{"formula": "6-atom molybdenum cluster on an unsupported MoS2 monolayer with one out of 16 upper-layer S atoms missing", "case": "without surface reaction", "xc": "r²SCAN+rVV10", "remark": "this method missed its lab check; the program warned about an electronic state; the flat form isn't level", "energy of the heaped or upright form less the flat-lying form [eV]": -0.84}
{"formula": "a 5-atom Sn cluster on bare α-Al2O3(0001)", "case": "unreacted with the surface", "xc": "r²SCAN+rVV10", "remark": "this method missed its lab check; the flat form isn't level", "energy of the heaped or upright form less the flat-lying form [eV]": 0.06}
{"formula": "cluster of 6 Ti atoms on α-cristobalite SiO2(101) with 4.9 surface F per nm²", "case": "without surface reaction", "xc": "r²SCAN+rVV10", "remark": "this method missed its lab check; may include a change of the surface itself; an atom lies within the surface; rests on an intact structure that is metastable against reacting with the surface; the flat form isn't level", "energy of the heaped or upright form less the flat-lying form [eV]": -2.11}
{"formula": "a 4-atom Sb cluster on monolayer h-BN", "case": "unreacted with the surface", "xc": "rev-vdW-DF2", "remark": "the same calculation in r2SCAN+rVV10 missed its lab check", "energy of the heaped or upright form less the flat-lying form [eV]": -1.75}
{"formula": "supported Fe_3 cluster on a graphene sheet", "case": "without surface reaction", "xc": "DFT-PBEsol", "remark": "the same calculation in r2SCAN+rVV10 missed its lab check", "energy of the heaped or upright form less the flat-lying form [eV]": -0.12}
{"formula": "cluster of 2 Co atoms on a single layer of 1T-HfS2", "case": "without surface reaction", "xc": "HSE06+D3(BJ)//r²SCAN+rVV10", "remark": "the same calculation in r2SCAN+rVV10 missed its lab check; rests on an intact structure that is metastable against reacting with the surface", "energy of the heaped or upright form less the flat-lying form [eV]": 1.03}
{"formula": "Pt_3 on clean β-Mo2N(001)", "case": "without surface reaction", "xc": "RPBE", "remark": "the same calculation in r2SCAN+rVV10 missed its lab check; rests on an intact structure that is metastable against reacting with the surface; the flat form isn't level", "energy of the heaped or upright form less the flat-lying form [eV]": 1.63}
{"formula": "6-atom tin cluster on the (111) surface of silicon, each top Si atom capped by one H", "case": "without surface reaction", "xc": "HSE06+D3(BJ)//r²SCAN+rVV10", "remark": "the same calculation in r2SCAN+rVV10 missed its lab check; the flat form isn't level", "energy of the heaped or upright form less the flat-lying form [eV]": -1.24}
{"formula": "Rh_6 cluster supported on bare rutile TiO2(110)", "case": "without surface reaction", "xc": "HSE06+D3(BJ)//r²SCAN+rVV10", "remark": "the same calculation in r2SCAN+rVV10 missed its lab check; the program warned about an electronic state; depends on the slab's thickness", "energy of the heaped or upright form less the flat-lying form [eV]": -0.44}
{"formula": "Ag5 cluster adsorbed on clean TiN(100)", "case": "without surface reaction", "xc": "RPBE", "remark": "the same calculation in r2SCAN+rVV10 missed its lab check; a larger cell may hold a lower, longer shape", "energy of the heaped or upright form less the flat-lying form [eV]": 0.06}
{"formula": "Ru3 cluster adsorbed on clean TiC(100)", "case": "without surface reaction", "xc": "DFT-PBEsol", "remark": "the same calculation in r2SCAN+rVV10 missed its lab check; rests on an intact structure that is metastable against reacting with the surface", "energy of the heaped or upright form less the flat-lying form [eV]": 1.97}
{"formula": "ZnO(10-10)-supported Ru_6 (clean surface, wurtzite phase)", "case": "without surface reaction", "xc": "DFT-PBEsol", "remark": "the same calculation in r2SCAN+rVV10 missed its lab check; the flat form isn't level", "energy of the heaped or upright form less the flat-lying form [eV]": -1.16}